Formula, Symmetry, System, Functional, Result, observed
RuNi, #166, "+1.5% (0001) biaxial strain, out-of-plane dimension fixed", AM05, electronic density of states near the Fermi level (within about 0.2 eV) 1.474 states/eV per atom; Fermi velocity averaged over the Fermi surface 3.411 10⁵ m/s, -
Cs2AgBiI6, P4/mmm, -, r2SCAN meta-GGA, electronic density of states near the Fermi level (within about 0.2 eV) 0.144 states/eV per atom, -
Ti2NiAl5, #3, 16 GPa, r2SCAN meta-GGA, electronic density of states near the Fermi level (within about 0.2 eV) 0.518 states/eV per atom, -
LaTi2BiO6, #155, -, WC, electronic density of states near the Fermi level (within about 0.2 eV) 0.407 states/eV per atom, -
rocksalt lanthanum monosulfide, -, "+2% (001) biaxial strain, out-of-plane dimension fixed", DFT (PBEsol), electronic density of states near the Fermi level (within about 0.2 eV) 0.620 states/eV per atom; Fermi velocity averaged over the Fermi surface 6.466 10⁵ m/s, -
Mo3Ni, #221, -, DFT (PBE), electronic density of states near the Fermi level (within about 0.2 eV) 0.811 states/eV per atom; Fermi velocity averaged over the Fermi surface 5.382 10⁵ m/s, -
Cu2MnSn, #63, biaxially strained by -1.5% in the (100) plane, DFT-LDA, electronic density of states near the Fermi level (within about 0.2 eV) 0.480 states/eV per atom; spin polarisation of the electronic states near the Fermi level -27.54 %; max. atomic spin moment m_s 3.801 μ_B, "unstrained Cu2MnSn (Heusler, Fm-3m): ordered moment = 4.1 μB (for Mn)"
FePtNi2, #166, -, DFT (PBEsol), electronic density of states near the Fermi level (within about 0.2 eV) 1.047 states/eV per atom; Fermi velocity averaged over the Fermi surface 3.249 10⁵ m/s; spin polarisation of the electronic states near the Fermi level -63.27 %; max. atomic spin moment m_s 2.665 μ_B, -
NbSnTe4, P3m1, +0.75% biaxial strain in the (0001) plane, revPBE, electronic density of states near the Fermi level (within about 0.2 eV) 0.815 states/eV per atom, -
Co2PtIrSi4, Pm, -, DFT-LDA, electronic density of states near the Fermi level (within about 0.2 eV) 0.282 states/eV per atom, -
Co2PF, #166, -, DFT-LDA, electronic density of states near the Fermi level (within about 0.2 eV) 0.686 states/eV per atom; Fermi velocity averaged over the Fermi surface 2.725 10⁵ m/s, -
AlB2-type magnesium diboride, -, -, MS2, electronic density of states near the Fermi level (within about 0.2 eV) 0.219 states/eV per atom; Fermi velocity averaged over the Fermi surface 8.272 10⁵ m/s, -